Computed values

Crystal, Symmetry, Theory, Remark, Electron band mass [m0]
ordered FrMnBr2.5Cl0.5, "Amm2, orthorhombic", r2SCAN+rVV10, not the ground state, 1.43